Simulation summary

Calculations on Cr4ZrMo3N8 in Cm (-3.6% uniaxial strain along [010], other dimensions held) with GGA-PBEsol yield a mean nearest-neighbour distance of 2.025 angstrom, a min. Zr–1NN distance of 2.166 angstrom and a largest Zr–ligand distance in the first coordination shell of 2.261 angstrom.

Calculations on tetragonal AuGaSeTe in P4mm with r²SCAN yield a DOS near E_F (about ±0.2 eV) of 0.435 states/eV per atom and a Fermi-surface average of v_F of 7.204 10⁵ m/s.

With HSE06@PBE, we obtain for a sheet of GeSb2Se2Te2 (+2% uniaxial strain in its plane, at right angles to a shortest lattice vector) a theoretical min. direct gap of 0.959 eV.

With PET-OMAD-S (machine-learned potential), we obtain for CoNiSi4 in R-3m (-2.4% biaxial strain in the (11-20) plane, other dimensions held) a strain energy of 19.58 meV per atom and a mean in-plane stress σ_∥ (positive = tensile) of -10.60 GPa.

Calculations on monoclinic LaBi₃O₈ (lanthanum bismuth oxide) in Cm (+3% biaxial strain in the (100) plane) with HSE06@PBE yield a theoretical min. direct gap of 2.137 eV.

In the lab, BaSnO3 (Pm-3m) shows a band gap of 3.0 eV (cubic perovskite, indirect, approximate). Calculations on cubic BaSnO₃ in Pm-3m with HSE06@PBE yield a theoretical VBM–CBM gap of 2.00 eV.

Calculations on orthorhombic intermetallic AuAg₉In₂ in Cmmm (+2.4% biaxial strain in the (001) plane) with PET-OMAD-S (machine-learned potential) yield a cell volume per atom of 17.6 Å^3/atom.

With GGA-PBEsol, we obtain for hexagonal Hf₅ZrN₆ (hafnium zirconium nitride) in P-6m2 (-2% biaxial strain in the (0001) plane) a cell volume per atom of 11.2 Å^3/atom.

With GGA-PBEsol, we obtain for rutile GeO₂ in P4₂/mnm (-1% uniaxial strain along [001]) an average strain perpendicular to the loading direction of 0.365 %.

With LDA, we obtain for Na2MgZnAs2 in P-4m2 (-2% biaxial strain in the (001) plane) a cell volume per atom of 19.6 Å^3/atom.

In the lab, CdGeP2 (chalcopyrite, I-42d) shows a density of 4.48 g/cm³. Calculations on rhombohedral CdGeP₂ in R3m with GGA-PBEsol yield a unit-cell parameter a of 4.011 angstrom, a c lattice constant of 19.64 angstrom, a D_calc of 4.497 g/cm^3, a mean nearest-neighbour distance of 2.362 angstrom, a min. Ge–1NN distance of 2.254 angstrom and a largest Ge–ligand distance in the first coordination shell of 2.483 angstrom.

With r²SCAN, we obtain for Al4NP2As in R3m a directional harmonic mean hole mass ⟨1/m_h*⟩⁻¹ of 0.326 m0.

Calculations on rhombohedral SiC in R-3m with GGA-PBE yield a minimum optical phonon frequency ω_min at the Γ point (imaginary modes negative) of 206.7 cm⁻¹.

With GGA-PBEsol, we obtain for alpha-AlH₃ (-1.6% biaxial strain in the (0001) plane) a directional harmonic mean hole mass ⟨1/m_h*⟩⁻¹ of 1.441 m0, a strain energy of 1.413 meV per atom and a mean in-plane stress σ_∥ (positive = tensile) of -1.325 GPa.

Calculations on rhombohedral ordered Mg₀.₅Zn₀.₅S₀.₆₂₅Se₀.₃₇₅ in R3m with GGA-PBEsol yield a cell volume per atom of 22.1 Å^3/atom.

Calculations on tetragonal ordered InP₀.₅As₀.₅ in P-4m2 (+1.2% biaxial strain in the (001) plane) with GGA-PBE (remark: doubtful: so small a gap may close between the k-points) yield a theoretical VBM–CBM gap of 0.04 eV.